{"formula": "AlN", "xc": "r2SCAN meta-GGA", "smallest principal value of the conduction-band effective mass tensor [m_0]": 0.31, "m*_e along the heaviest axis [m_0]": 0.32, "m*_DOS,e [m_0]": 0.31, "energy separation to the next conduction band at the CBM [eV]": 2.65, "smallest splitting between the lowest and next conduction bands near the conduction band minimum [eV]": 2.56, "smallest principal effective mass of holes [m_0]": 0.42}